DFT results

r²SCAN predicts that ZnBe3Te4 (space group P-43m) has a mass density of 5.19 g/cm³, an E_hull (compound itself excluded from the hull) of 17 meV atom⁻¹ and a cohesion energy of 3.22 eV per atom. r²SCAN gives HfTi4N5 (space group I4/mmm) a magnetic moment per atom of 0.00 μ_B/atom. r2SCAN+rVV10 gives SnHPO3 (space group P-1) a hole self-trapping energy of 0.22 eV and a single-particle level of the hole polaron measured from the VBM of 1.05 eV. r²SCAN gives the (010) surface of TiTa2C3 (space group Immm) a surface formation energy of 1.79 J/m^2. r2SCAN+rVV10 gives aluminum arsenate (space group P2/c) a ΔHf of -2.22 eV per atom. Experimentally, AlAsO4 (P3121) has a formation enthalpy of -1431.1 kJ/mol (298.15 K). a calculation of effective masses (r2SCAN on HSE06's structure, without spin-orbit coupling) gives Li5Ga4Al11O10N10 (space group Pmc21) (remark: or more) a highest hole effective mass in any crystal direction of 50 m₀. r2SCAN+U gives Mg5Cd2NiO8 (space group P4/mmm) an atomic volume of 10.5 Å^3/atom. r²SCAN predicts that Ta48PdSi15 (space group P1) has a mass density of 14.19 g/cm³, an E_hull (compound itself excluded from the hull) of 17 meV atom⁻¹, a cohesion energy of 7.57 eV per atom and a density of states at the Fermi energy of 0.57 per eV per atom. r²SCAN predicts that Pd7Se2 (space group P21/c) has a G of 33 GPa and an E of 92 GPa. r²SCAN predicts that the (100) surface of In3AsSe3 (space group Cm) (remark: may be polar) has a surface formation energy of 0.48 J/m^2. r2SCAN+rVV10 gives Y5Au2Bi (space group I4/mcm) a magnetic moment per atom of 0.00 μ_B/atom. r2SCAN+rVV10 gives Li4ZnGe2Te3S4 (space group Cc) a mass density of 3.76 g/cm³, an E_hull (compound itself excluded from the hull) of 29 meV atom⁻¹ and a cohesion energy of 3.41 eV per atom. r²SCAN gives Ta6Au2C3 (space group R-3m) a mass density of 15.74 g/cm³, an E_hull (compound itself excluded from the hull) of 12 meV atom⁻¹, a cohesion energy of 7.55 eV per atom and a density of states at the Fermi energy of 0.31 per eV per atom. r²SCAN gives the (100) surface of L12 Mn3Ge (space group Pm-3m) a surface formation energy of 1.53 J/m^2. r2SCAN+rVV10 gives CoZrSe (space group P4/nmm) (no spin) a mass density of 7.07 g/cm³, a cohesion energy of 5.15 eV per atom and a density of states at the Fermi energy of 0.828 per eV per atom. HSE06 predicts that LaAcO2S (space group P3m1) has a calculated Eg (direct) of 4.41 eV and a calculated Eg (with SOC) of 4.20 eV. r²SCAN predicts that Cs8Ta5V3N16 (space group P-43m) has a magnetic moment per atom of 0.00 μ_B/atom. r²SCAN gives the (121) surface of C12A7 (space group I-4) (remark: may be polar) a surface formation energy of 1.24 J/m^2. HSE06 predicts that Mn3Al3O8 (space group C2/m) has a ΔHf of -2.61 eV per atom. r2SCAN+rVV10 predicts that Y2GaS (space group Cmcm) has a ΔHf of -1.56 eV per atom. r2SCAN+U gives Ti2Si2O7 (space group P-1) an atomic volume of 11.1 Å^3/atom. r²SCAN gives CsAcS2 (space group P63/mmc) a G of 19 GPa and an E of 49 GPa. r²SCAN predicts that inverse spinel magnesium gallate (space group Imma) has a ΔHf of -2.38 eV per atom. r²SCAN predicts that LuOI (space group P4/nmm) has a bulk modulus of 29 GPa. r²SCAN predicts that LaNi2Ir3 (space group P6/mmm) has a G of 91 GPa and an E of 238 GPa. r²SCAN gives the (100) surface of PbSc2O4 (space group Pnma) an ionisation energy of 4.96 eV. r²SCAN gives K6Mo2O9 (space group P-3m1) an atomic volume of 20.6 Å^3/atom. r2SCAN+rVV10 gives W2Re3O2N8H5 (space group Cm) a ΔHf of -0.64 eV per atom. r2SCAN+U ΔSCF, scaled to measurement predicts that Rb6BaCa4Zr3O14 (space group C2) (site: Ca2) has a lowest Ce³⁺ 4f–5d absorption energy of 1.97 eV. r²SCAN gives the (100) surface of HfCoSn (space group F-43m) a r2SCAN E_ads(NH3, molecular) of -1.04 eV. HSE06 gives Mn5Si3 (space group P63/mcm) a calculated bandgap energy of 0.00 eV. In experiments on Mn5Si3 (P63/mcm), the band gap is 0 eV (metallic, no gap). an estimate of Ce³⁺'s light (r2SCAN+U ΔSCF and a learned potential's force constants, scaled to measurement) gives SrCaW2O8 (space group C2/m) an est. Ce(III) 5d-to-4f transition energy in emission of 3.19 eV.